Calculated properties

Mn$_{5}$PtAs$_{2}$ [P$\bar{4}$m2] / r2SCAN+rVV10 (remark: the magnetic order is undecided) / magnetic moment: 0.00 μB per atom
Sr$_{3}$Nb$_{2}$CS$_{4}$ [P2/m] / r²SCAN / formation enthalpy: -1.77 eV per atom
Sr3Mo2Al3 [Cmcm] / r²SCAN / formation enthalpy: -0.18 eV per atom
ScTi3Mo2Al2 [P-4m2] / PBEsol / compression modulus: 145 GPa
Mg2Al2Se5 [P-3m1] / HSE06 / calculated minimum direct energy gap: 2.14 eV / calculated band gap with SOC: 2.00 eV
Ti2NbAl2 [Pnma] / r²SCAN / ρ$_{calc}$: 4.89 g/cm3 / energy relative to competing phases: 26 meV per atom / cohesive energy of the solid: 4.97 eV per atom / electronic density of states at the Fermi level N(E$_{F}$): 0.45 per eV per atom
Hf$_{3}$In$_{2}$Ga [I4mm] / r²SCAN (remark: the magnetic order is undecided) / largest atomic magnetic moment: 0.08 μB / μ_0M_s: 0.02 T / absolute spin polarisation at the Fermi level: 4 % / magnetic energy difference ΔE = E$_{other}$ − E$_{FM}$ (lowest-energy other order): 1 meV per magnetic atom
Zn$_{2}$InCrS$_{5}$ [Cm] / r2SCAN+rVV10 / formation enthalpy: -0.90 eV per atom
LiWO$_{3}$ [Cc] / r2SCAN+U (remark: the magnetic order is undecided) / magnetic moment: 0.20 μB per atom
LiFeAlH6 [P312] / the RPA on a reaction (on r2SCAN's orbitals) / average energy to remove all H$_{2}$ in the random phase approximation: 0.26 eV per molecule
Mn$_{5}$Cu$_{3}$ [P4/mmm] / r²SCAN (remark: the magnetic order is undecided) / largest atomic magnetic moment: 3.80 μB / μ_0M_s: 0.42 T / absolute spin polarisation at the Fermi level: 21 % / magnetic energy difference ΔE = E$_{other}$ − E$_{FM}$ (lowest-energy other order): -157 meV per magnetic atom
HgZn2Te3 [Cc] / r2SCAN+rVV10 / formation enthalpy: -0.41 eV per atom
Re2FeB [P63/mmc], (10-10) surface / r²SCAN / E$_{vac}$ − E$_{F}$: 4.87 eV
MnTe$_{2}$O$_{5}$(001) surface [P4$_{2}$/nbc] / r2SCAN+U / surface formation energy: 0.65 J/m²
Ba4Mn2TiSbO11 [I41md], (105) surface / r²SCAN (remark: may be polar) / surface formation energy: 0.90 J/m²
SrBiCoSbO6 [Pbca] / r2SCAN+U / cell volume per atom: 14.3 Å³ per atom
Mn$_{2}$Ni$_{2}$GeTe [I$\bar{4}$2d] / r²SCAN / formation enthalpy: -0.30 eV per atom
TaFe$_{2}$As$_{3}$ [Pnma] / r2SCAN+rVV10 / largest atomic magnetic moment: 2.59 μB / μ_0M_s: 0.62 T / absolute spin polarisation at the Fermi level: 36 % / magnetic energy difference ΔE = E$_{other}$ − E$_{FM}$ (lowest-energy other order): 11 meV per magnetic atom
Bi$_{2}$CoSnO$_{6}$ [P2$_{1}$/c] / r2SCAN+U+rVV10 / cell volume per atom: 13.1 Å³ per atom
CrNiSi [Pnma], double counting: fixed, bands: pbesol, kelvin: 600 / PBEsol+DMFT at 600 K with a fixed double counting, paramagnetic / paramagnetic DMFT band gap: 0.0 eV / largest dynamically screened local magnetic moment along a single axis in the paramagnetic phase (DMFT): 2.74 μB / largest equal-time local moment along one axis in DMFT: 3.21 μB
AlTi$_{3}$O$_{6}$ [P2/c] / r²SCAN / formation enthalpy: -3.17 eV per atom
Co$_{3}$Si [I$\bar{4}$] / r²SCAN / cell volume per atom: 10.9 Å³ per atom
Y$_{2}$ZnRuO$_{6}$ [P2$_{1}$/c] / r²SCAN / largest atomic magnetic moment: 1.12 μB / μ_0M_s: 0.00 T / magnetic energy difference ΔE = E$_{other}$ − E$_{FM}$ (lowest-energy other order): -4 meV per magnetic atom
CuGe2N3 [Cmc21], no spin / r²SCAN / ρ$_{calc}$: 6.19 g/cm3 / cohesive energy of the solid: 4.36 eV per atom